Calculated properties

attack of HF₂⁻ on Si(CH₃)₃-OSi(OH)₃ (a cluster representing a silylated oxide or low-κ dielectric film) that breaks the Si–O bond in water, 3 extra explicit H2O, [etchant] = 1 M, associative pathway
functional: ωB97M-V/SMD//B3LYP-D4
remark: this method missed its lab check; the change with temperature is unreliable
Δ‡G at 80 °C (greatest increase from the reactants or any preceding local minimum): 96.1 kJ/mol
log₁₀(k_TST/s⁻¹) per bond (80 °C, [etchant] = 1 M): -1.4

F⁻-induced Si–N bond scission in Si(NH₂)F₂-NHSiH₃ (a cluster representing silicon nitride) in water, 3 extra explicit H2O, [etchant] = 1 M, associative pathway
functional: ωB97M-V/SMD//B3LYP-D4
remark: this method missed its lab check; the change with temperature is unreliable; ωB97M-V's Si-N barriers are far below those from measured etch rates
overall free-energy barrier ΔG‡ (80 °C, largest climb from the reactants or any earlier minimum, even an off-pathway one): 64.9 kJ/mol
log₁₀(k_TST/s⁻¹) per bond (80 °C, [etchant] = 1 M): 3.3

breaking of the Si-O bond in a cluster model of SiO₂, Si(OH)₂F-OSi(OH)₃, on reaction with HCl in the aqueous phase, 1 M pre-complexed etchant, +3 explicit H2O, associative route
functional: ωB97M-V/SMD//B3LYP-D4
remark: this method missed its lab check; the change with temperature is unreliable
Δ‡G at 80 °C (greatest increase from the reactants or any preceding local minimum): 90.6 kJ/mol
log10(k_Eyring/s⁻¹) per bond at 80 °C with 1 mol/L pre-associated etchant: -0.5

aqueous cleavage of the Si-O bond of Si(CH3)3-OSi(OH)3 (a cluster model of a silylated oxide or low-k film) by H2O2 (keeping its O-O bond), 3 extra explicit H2O, [etchant] = 1 M, associative pathway
functional: ωB97M-V/SMD//B3LYP-D4
remark: this method missed its lab check; the change with temperature is unreliable
Δ‡G at 80 °C (greatest increase from the reactants or any preceding local minimum): 148.6 kJ/mol
log₁₀(k_TST/s⁻¹) per bond (80 °C, [etchant] = 1 M): -9.1

Si-Ge bond oxidation in an aqueous medium with HO₂⁻ as the oxidant (SiGe represented by a SiH(OH)₂-GeH₃ cluster), 1 M etchant, +3 explicit H2O, multi-step oxidation
functional: ωB97M-V/SMD//B3LYP-D4
remark: this method missed its lab check; the change with temperature is unreliable; ωB97M-V's barriers for Ge and SiGe are far above those from measured etch rates
Δ‡G at 80 °C (greatest increase from the reactants or any preceding local minimum): 30.5 kJ/mol
log₁₀(k_TST/s⁻¹) per bond (80 °C, [etchant] = 1 M): 8.4

oxidation of the Ge–H bond in the Ge cluster model GeH(GeH₃)(OH)-H by H₂O₂ in aqueous solution, one-step oxidation, [etchant] = 1 M, 3 extra explicit H2O
functional: ωB97M-V/SMD//B3LYP-D4
remark: this method missed its lab check; the change with temperature is unreliable; B3LYP-D4 and ωB97M-V disagree, so the saddle may be misplaced; probably too high, as this functional overestimates saddles with a long O-O bond; ωB97M-V's barriers for Ge and SiGe are far above those from measured etch rates
Δ‡G at 80 °C (greatest increase from the reactants or any preceding local minimum): 169.6 kJ/mol
log₁₀(k_TST/s⁻¹) per bond (80 °C, [etchant] = 1 M): -12.2

Y-O bond-breaking reaction in wet etching of Y silicate by aqueous HF (cluster model Y(OH)₂(H₂O)-OSi(OH)₃), 3 extra explicit H2O, [etchant] = 1 M, incoming ligand coordinates to the metal first
functional: ωB97M-V/SMD//B3LYP-D4
remark: this method missed its lab check; the change with temperature is unreliable; the metal has fewer neighbors than in many solids, so may react far more easily than its film; the metal may hold too few waters; ωB97M-V's barriers on metals are below measured ones; forms with a further bridge, which can be much lower, were left out
Δ‡G at 80 °C (greatest increase from the reactants or any preceding local minimum): 47.7 kJ/mol
log₁₀(k_TST/s⁻¹) per bond (80 °C, [etchant] = 1 M): 5.8

aqueous Si–N bond cleavage by H₃PO₄ at a SiH-NH corner site of the Si₄(NH)₆ cage model of silicon nitride (other corners H-terminated), 3 additional explicit water molecules, 1 M etchant, direct pathway without adduct formation
functional: ωB97M-V/SMD//B3LYP-D4
remark: this method missed its lab check; the change with temperature is unreliable; ωB97M-V's Si-N barriers are far below those from measured etch rates
Δ‡G at 80 °C (greatest increase from the reactants or any preceding local minimum): 23.3 kJ/mol
log₁₀(k_TST/s⁻¹) per bond (80 °C, [etchant] = 1 M): 9.4
Δ‡G at 160 °C (greatest increase from the reactants or any preceding local minimum): 40.6 kJ/mol
log₁₀(k_TST/s⁻¹) per bond (160 °C, [etchant] = 1 M): 8.1